DFT results

Compound  Space group  Functional  Remark  Mixing enthalpy with respect to P2/m TiAsSe$_{4}$ and P2/m TiPSe$_{4}$ [meV atom⁻¹]
Ti2AsPSe8  C2/m  SevenNet-0 (machine-learned potential)  doubtful: it includes the strain energy of another functional's geometry  1.675